{"compound": "MgIrGa", "space_group": "I4mm", "method": "HISS", "density of states within about 0.2 eV of the Fermi level [states/eV per atom]": 0.147}
{"compound": "Cu7 Rh1", "space_group": "P4/mmm", "method": "r2SCAN+SOC", "energy of formation [eV/atom]": 0.01}
{"compound": "Cd1 S3 Se3 Zn5", "space_group": "P3m1", "method": "DFT-PBEsol", "hole mass (harmonic mean over directions) [m_e]": 0.315, "shear modulus (Hill average) [GPa]": 27.83, "Young's modulus (Hill average) [GPa]": 73.47, "elastic constant C11 [GPa]": 111.0, "elastic constant C12 [GPa]": 48.04}
{"compound": "Ga1 Ge2 Mg1 Sr1", "space_group": "I-4m2", "method": "DFT-PBEsol", "elastic constant C33 [GPa]": 82.99, "elastic constant C44 [GPa]": 15.87, "Drude plasma energy (mean over directions) [eV]": 4.702, "Drude plasma energy (in the basal plane) [eV]": 3.329, "Drude plasma energy (along c) [eV]": 6.645, "resistivity times mean free path, ρλ (mean over directions) [10⁻¹⁶ Ω m²]": 18.07}
{"compound": "GeSi2", "space_group": "P-3m1", "system": "at 1.5 GPa", "method": "DFT-PBEsol", "volume [Å³/atom]": 20.5}
{"compound": "linzhiite (iron disilicide)", "method": "DFT-PBEsol", "remark": "without LO-TO splitting", "top optical phonon [cm-1]": 553}
{"compound": "Ba1 Cu1 Sn1", "space_group": "P4/nmm", "method": "hybrid DFT (HSE06)", "volume [Å³/atom]": 29.3}
{"compound": "Mg1 O3 Zn2", "space_group": "I4/mmm", "system": "+1.6% biaxial strain in the (001) plane", "method": "rigid-ion Morse (force field)", "energy relative to the unstrained cell [meV/atom]": 4.617, "mean in-plane stress, positive in tension [GPa]": 4.802}
{"compound": "Cr1 F5 Li2 O1", "space_group": "Cm", "method": "DFT-PBEsol", "bulk modulus [GPa]": 41}
{"compound": "Cu2ZnHfSe4", "space_group": "I-4", "method": "DFT (LDA)", "volume [Å³/atom]": 21.8}
{"compound": "Br3 Cl3 Ge1 K1 Sc1", "space_group": "P1", "method": "DFT (r2SCAN)", "lowest optical phonon at the zone centre (negative if imaginary) [cm⁻¹]": 22.86, "mean electronic relative permittivity": 3.416, "long-wavelength refractive index (mean over directions)": 1.848}
{"compound": "Ca2 Mg1 Te3", "space_group": "P-3m1", "method": "hybrid DFT (HSE06)", "computed smallest direct gap [eV]": 3.183}
{"compound": "ordered Mg0.5Hg0.5S", "space_group": "I4_1/amd", "method": "MACE-MPA-0 (machine-learned potential)", "volume [Å³/atom]": 20.6}
{"compound": "ZnSiSb2", "space_group": "I-42d", "method": "PET-MAD-S 1.6 (machine-learned potential)", "elastic constant C44 [GPa]": 39.64, "highest zone-centre vibration of the computed cell [cm⁻¹]": 338.9, "Poisson's ratio (Hill average)": 0.268, "longitudinal speed of sound in a polycrystal [km/s]": 4.339, "transverse speed of sound in a polycrystal [km/s]": 2.443, "elastic Debye temperature [K]": 268.3}
{"compound": "Al3 Cu1 Rh1", "space_group": "I4mm", "method": "DFT-PBEsol", "density [g/cm³]": 5.967, "mean distance to the nearest neighbour [Å]": 2.560, "lattice constant a [Å]": 2.942, "lattice constant c [Å]": 15.91, "mean distance from the Rh site to its 12 nearest neighbours [Å]": 2.688}
{"compound": "C4 Mo1 Nb1 Ti2", "space_group": "P4mm", "method": "HISS", "volume [Å³/atom]": 10.2}
{"compound": "Bi2 O4 Sr1", "space_group": "C2/m", "system": "-1% uniaxial strain along [001]", "method": "PET-MAD-S 1.6+D3(BJ) (machine-learned potential)", "volume [Å³/atom]": 18.0}
{"compound": "Be2 Mg1 Te5 Zn2", "space_group": "R3m", "method": "DFT-PBEsol", "remark": "without LO-TO splitting", "top optical phonon [cm-1]": 482}
{"compound": "Cr1 Mo2 W1", "space_group": "F-43m", "system": "-0.75% biaxial strain in the (001) plane", "method": "MACE-MPA-0 (machine-learned potential)", "energy relative to the unstrained cell [meV/atom]": 3.127, "mean in-plane stress, positive in tension [GPa]": -4.557}
{"compound": "As6 Ga5 In1", "space_group": "P3m1", "method": "DFT-PBEsol", "shear modulus (Hill average) [GPa]": 37.68, "Young's modulus (Hill average) [GPa]": 94.78, "elastic constant C11 [GPa]": 119.1, "elastic constant C12 [GPa]": 43.32, "elastic constant C13 [GPa]": 29.64, "elastic constant C33 [GPa]": 143.3}
{"compound": "Ca1 F6 K1 Sc1", "space_group": "P-6", "method": "MVS", "remark": "doubtful", "hole mass (harmonic mean over directions) [m_e]": 5.779}
{"compound": "ordered ZnS0.25Se0.5Te0.25", "space_group": "Pmm2", "system": "+1.2% shear strain between [100] and [010]", "method": "DFT (LDA)", "computed smallest direct gap [eV]": 1.061}
{"compound": "Ga3In2P4Sb", "space_group": "Imm2", "method": "PET-MAD-S 1.6 (machine-learned potential)", "lowest optical phonon at the zone centre (negative if imaginary) [cm⁻¹]": 44.05}
{"compound": "beta1-Cu3Al", "space_group": "Fm-3m", "method": "DFT (r2SCAN)", "volume [Å³/atom]": 12.1}